DFT results

We ran PBE0-D3(BJ)//ωB97X-D3(BJ) on the gas-phase dissociative ionization e⁻ + MgHCl → MgH + Cl⁺ + 2 e⁻ (remark: not checked against measurements) and found that its thermochemical threshold E<sub>th</sub>(0 K) is 17.72 eV.
We ran HISS + one-dimensional multiphonon theory with HSE06 coupling on K on Ga's site in wurtzite GaN (P63mc) (net spin 2 μB at charge 0 and 1 μB at charge -1) (remark: the spin is unsure; from an extrapolated curve; other routes probably dominate; such values missed their lab check badly, and real capture can be far faster) and found that its direct multiphonon hole capture cross-section at 300 K, charge state -1 is 8.6e-17 cm².
When gaseous RuBr (name: ruthenium monobromide) is calculated with ωB97M-V//ωB97X-D3(BJ), the cation relaxation energy (E<sub>relaxed</sub> − E<sub>neutral</sub> geometry) is -0.11 eV.
We ran r²SCAN on HSE06 geometries on a germanium–silicon divacancy in zinc blende Si<sub>0.5</sub>Ge<sub>0.5</sub> (an ordered alloy, charge -2, spin 1, about Cs symmetry, nucleus: Si with 4 Ge at 2.40 to 2.42 Å, 2.42 Å from the atom with the most spin, mean of 2 alike) and found that its atomic spin population (Voronoi partitioning) is 0.045 electrons.
We ran RPBE//rev-vdW-DF2 on the CH<sub>2</sub>NH* fragmentation step giving CH<sub>2</sub>* + NH* on an Cu(111) slab (remark: not checked against measurements) and found that its reaction energy with each species adsorbed separately is 1.18 eV.
When interstitial Ni in monoclinic HfO<sub>2</sub> (charge +3, spin 1/2, about C1 symmetry, nucleus: O with 1 Ni at 1.83 Å and 3 Hf at 2.18 to 2.28 Å, 1.83 Å from the atom with the most spin) is calculated with r²SCAN on HSE06 geometries, the C<sub>Q</sub>(¹⁷O) is -6.10 MHz and the atomic spin population (Voronoi partitioning) is -0.016 electrons.
We ran PBEsol on the band of the antisymmetric Si-O stretch of O bonded to two Si (one mode per cell) at the reacting site before the step O-H* + O-SiCl3* → (O)2SiCl2* + HCl (earlier: SiCl4 binds at O-H and loses Cl as HCl) on amorphous SiO<sub>2</sub> with a surface OH density of 4.1 nm⁻² (cell area 1.5 nm²) (remark: not checked against measurements; one small patch, and a learned potential made the glass; rough, from few k-points) and found that its infrared intensity per cell, sum of the two in-plane polarizations is 270 km/mol.
We ran LAK on r²SCAN geometries on a Zn atom (bonded to 4 O; 3.50 Å from the defect) at an O vacancy (charge +2; the missing O was bonded to 1 Ga and 3 Zn; nearest metals Zn at 1.9 Å, Zn at 2.4 Å, Ga at 2.8 Å, Zn at 3.0 Å and Zn at 3.1 Å) in amorphous In-Ga-Zn oxide (In:Ga:Zn = 1:3:6) (remark: such values missed their lab check; a learned potential made the glass) and found that its C_Q(⁶⁷Zn) is 47.1 MHz.
We ran PBEsol ΔSCF on r²SCAN+rVV10 geometries on an N atom (in C3H8N; bonded to 2 C, and to Zr of the surface) of the adsorbed product of the step Hf(NEtMe)4 → Hf(NEtMe)3* + NEtMe* on bare monoclinic ZrO2(-111) (coverage 0.75 per nm²) (remark: not checked against measurements; the product may have lower forms) and found that its N 1s BE shift with respect to N attached to 2 C and one Hf in gas-phase tetrakis(ethylmethylamino)hafnium is -0.79 eV.
When gaseous MoCl2(NCMe)2 (name: bis(acetonitrile)dichloromolybdenum) is calculated with ωB97M-V//ωB97X-D3(BJ) (remark: not checked against measurements), the first vertical ionization energy is 6.67 eV and the adiabatic ionization potential is 6.20 eV.
We ran PW6B95-D3(BJ)//ωB97X-D3(BJ) on the gas-phase adduct of RhCl(PF3)2 with Si2H6 preceding the silylation step that forms Rh(SiH3)(PF3)2 and SiH3Cl (spin singlet) (remark: not checked against measurements) and found that its ΔH(298 K) relative to separated reactants is -127.8 kJ mol⁻¹.
When a shorted capacitor of wurtzite AlN (0001) between Rh(111) electrodes (8 cation planes thick, fcc Rh strained to fit the film, abrupt single-domain model) is calculated with LDA on r²SCAN+rVV10 geometries (remark: the same calculation in HSE06 missed its lab check), the electron SBH at the interface on the tail side of the polarization vector is 2.96 eV, the Φ<sub>n</sub> (P pointing toward the interface) is 2.89 eV, the depth of the valence-band maximum below the electrode Fermi level (P away from the interface) is 1.36 eV and the Φ<sub>p</sub> (P pointing toward the interface) is 1.43 eV.
We ran rev-vdW-DF2//r²SCAN+rVV10 on HNEt2 adsorbed on Si(100)-(2×1), with one H on each dimer atom (non-dissociative adsorption, θ = 0.85 nm⁻²) (remark: not checked against measurements) and found that its E<sub>slab</sub>+ads − E<sub>slab</sub> − E<sub>ads</sub>,free is -0.37 eV.
When an O atom (bonded to 2 Ga and 2 Zn at 1.88 to 2.23 Å) in amorphous InGaZnO4 of low density (5.53 g/cm³) (defect-free, quenched sample 2) is calculated with r²SCAN with semicore states (remark: such values missed their lab check; a learned potential made the glass), the ¹⁷O NMR quadrupolar coupling parameter C_Q is 3.97 MHz.
When the surface reaction Ta(CH<sub>3</sub>O)(NH)* → Ta(NH)* + CH<sub>3</sub>O* on the N termination of ε-phase TaN(10-11) is calculated with harmonic transition-state theory on r²SCAN+rVV10//rev-vdW-DF2 (remark: the same calculation in rev-vdW-DF2 missed its lab check on barriers), the log10 of the forward rate constant in s⁻¹ at 200 °C is 1.5, the log10 of the forward rate constant in s⁻¹ at 300 °C is 3.3, the log10 of the forward rate constant in s⁻¹ at 400 °C is 4.6 and the log10 k<sub>b</sub> (s⁻¹ per site, unit coverages) at 300 °C is 6.5.
When a surface N atom (bonded to N and 2 Si; 4.0 Å below the adsorbate-free surface's top heavy atom) beside reacted XeF2 (split into Xe (with no bond to the surface) and 2 × F (on Si)) on non-crystalline Si<sub>3</sub>N<sub>4</sub> functionalized with NH<sub>2</sub> at 4.3 groups/nm² and NH at 4.3 groups/nm² (adsorbed at a surface density of 0.86 × 10¹⁴ per cm²) is calculated with r²SCAN ΔSCF on r²SCAN+rVV10 geometries (remark: its lab check passed, but had no case like this; one small patch, and a learned potential made the glass; the surface is metastable, as it has a lower form; other products may be lower), the N 1s XPS peak position on a binding-energy scale zeroed at the adsorbate-free surface's vacuum level and calibrated with one measured line is 402.13 eV, the XPS chemical shift of N 1s from the substrate component is 1.11 eV, the N 1s XPS shift due to initial-state effects, measured from the substrate's own peak is 1.32 eV and the ΔBE_final(N 1s) vs. substrate peak is -0.21 eV.
When solid Al(C3H9As)Cl3 (C3H9As has SMILES C[As](C)C) (molecular crystal, P21/m symmetry, primitive-cell Z = 2, hypothetical structure with the Ga analogue as template) is calculated with r²SCAN+rVV10//rev-vdW-DF2 (remark: the same calculation in rev-vdW-DF2 missed its lab check on differences between like compounds), the electronic energy change on sublimation (no vibrational terms) is 106.9 kJ mol⁻¹ and the subl. enthalpy (298 K) is 101.5 kJ mol⁻¹.
When adsorbed atomic C on the (0001) surface of Ru (P63/mmc) (unreconstructed, with the B step (close-packed, with a triangular microfacet), on the vicinal (01-19) surface with terraces 10.5 Å wide on average, between A and B steps in turn, one C per 8.1 Å of step) is calculated with PBEsol (remark: not checked against measurements), the energy gain on moving from the preferred terrace site to the preferred step site (positive if more stable at the step) is -0.18 eV, the step energy change Δβ per unit length (C moved from terrace to step) is 22 meV/Å, the dilute-limit Boltzmann estimate of log10(best step site occupancy/best terrace site occupancy) at 25 °C is -3.0, the dilute-limit Boltzmann estimate of log10(best step site occupancy/best terrace site occupancy) at 200 °C is -1.9 and the dilute-limit Boltzmann estimate of log10(best step site occupancy/best terrace site occupancy) at 400 °C is -1.3.
When randomly distributed substitutional Ti on Al sites in tetragonal Al3 Ti1 (I4/mmm) (D0₂₂ structure, 6.2 defects per 100 lattice sites, i.e. 8% of the Al sublattice) is calculated with PBEsol, the density ρ is 3.54 g/cm3 and the volumetric strain with respect to the ideal crystal with an equal number of sites (error bar of at least 0.5 percentage points) is 1.0 %.
We ran B2GP-PLYP-D3(BJ)//ωB97X-D3(BJ) on the gas-phase dissociative electron attachment e⁻ + RuCp(dmpd) → RuCp⁻ + dmpd (dmpd: 2,4-dimethylpentadienyl) (remark: not checked against measurements; the double hybrid and the other functionals disagree; a ground state's spin is unsure; spin-contaminated) and found that its thermochemical threshold E<sub>th</sub>(0 K) is 5.28 eV.
We ran scalar-relativistic MP2 on an isolated pair of neutral Ge and Bi atoms (lowest electronic state found, head-on collision, by centre-of-mass energy) (remark: not checked against measurements; lacks spin-orbit coupling, which matters here) and found that its turning-point distance for a collision energy of 1 eV is 1.922 Å, its turning-point distance for a collision energy of 3 eV is 1.837 Å, its turning-point distance for a collision energy of 10 eV is 1.664 Å, its turning-point distance for a collision energy of 30 eV is 1.444 Å and its turning-point distance for a collision energy of 100 eV is 1.175 Å.
We ran r²SCAN on vanadium (V, which isn't a vacancy) on Mo's site in α-MoSi2 (I4/mmm) (remark: not checked against measurements) and found that its Ω<sub>rel</sub> is -2.7 Å^3, its slope of the defect formation energy versus biaxial strain in the (001) plane (tensile positive) is 93 meV/% and its slope of defect formation energy vs. axial tensile strain, uniaxial stress in the [100] direction is 35 meV/%.
When vacancy-mediated migration of Cu in cubic Rh (Fm-3m) (substitutional on the Rh site, paired with V_Rh) is calculated with r²SCAN (remark: this method missed its lab check on differences between solutes), the intrinsic diffusion activation energy (equilibrium vacancies) is 3.46 eV and the extrinsic diffusion activation energy (fixed vacancy concentration) is 1.62 eV.
We ran transition-state theory on ωB97M-V//PBE0-D3(BJ) on the gas-phase reaction AlMe2(NEtMe) → AlHMe2 + MeN=CHMe (remark: not checked against measurements; the saddle lies below the separated products) and found that its decadic logarithm of k∞ in s⁻¹ at a temperature of 200 °C is -3.7, its decadic logarithm of k∞ in s⁻¹ at a temperature of 300 °C is -0.7 and its decadic logarithm of k∞ in s⁻¹ at a temperature of 400 °C is 1.4.